{"compound": "intermetallic MnAuAl2", "space_group": "P4/mmm", "method": "DFT (r2SCAN)", "imaginary part of the dielectric constant due to interband transitions at 3 eV": 14, "imaginary part of the dielectric constant due to interband transitions at 5 eV": 8.5}
{"compound": "SrZn2Bi2", "space_group": "P-3m1", "method": "r2SCAN+rVV10", "imaginary part of the dielectric constant due to interband transitions at 0.5 eV": 4.8, "imaginary part of the dielectric constant due to interband transitions at 0.75 eV": 3.2, "imaginary part of the dielectric constant due to interband transitions at 1 eV": 3.2, "imaginary part of the dielectric constant due to interband transitions at 1.25 eV": 5.7, "imaginary part of the dielectric constant due to interband transitions at 1.5 eV": 7.4, "imaginary part of the dielectric constant due to interband transitions at 2 eV": 12}
{"compound": "intermetallic Sr2Rh5Zn5", "space_group": "Pmmm", "method": "DFT (r2SCAN)", "imaginary part of the dielectric constant due to interband transitions at 3 eV": 7.4, "imaginary part of the dielectric constant due to interband transitions at 5 eV": 5.0}
{"compound": "intermetallic Ti2MnPt", "space_group": "Fm-3m", "method": "DFT (r2SCAN)", "imaginary part of the dielectric constant due to interband transitions at 3 eV": 12, "imaginary part of the dielectric constant due to interband transitions at 5 eV": 11}
{"compound": "intermetallic Pt2HfIn", "space_group": "P6_3/mmc", "method": "DFT (r2SCAN)", "imaginary part of the dielectric constant due to interband transitions at 0.5 eV": 22, "imaginary part of the dielectric constant due to interband transitions at 0.75 eV": 11, "imaginary part of the dielectric constant due to interband transitions at 1 eV": 12, "imaginary part of the dielectric constant due to interband transitions at 1.25 eV": 23, "imaginary part of the dielectric constant due to interband transitions at 1.5 eV": 16, "imaginary part of the dielectric constant due to interband transitions at 2 eV": 8.7}
{"compound": "Au2Zn2Sb (gold zinc antimonide)", "space_group": "I4/mmm", "method": "DFT (r2SCAN)", "imaginary part of the dielectric constant due to interband transitions at 0.5 eV": 57, "imaginary part of the dielectric constant due to interband transitions at 0.75 eV": 40, "imaginary part of the dielectric constant due to interband transitions at 1 eV": 43, "imaginary part of the dielectric constant due to interband transitions at 1.25 eV": 34, "imaginary part of the dielectric constant due to interband transitions at 1.5 eV": 30, "imaginary part of the dielectric constant due to interband transitions at 2 eV": 25}
{"compound": "intermetallic Mg2Zr2Rh3", "space_group": "R-3m", "method": "DFT (r2SCAN)", "imaginary part of the dielectric constant due to interband transitions at 3 eV": 10, "imaginary part of the dielectric constant due to interband transitions at 5 eV": 10}
{"compound": "MgPdAl", "space_group": "Imma", "method": "DFT (r2SCAN)", "imaginary part of the dielectric constant due to interband transitions at 3 eV": 11, "imaginary part of the dielectric constant due to interband transitions at 5 eV": 5.5}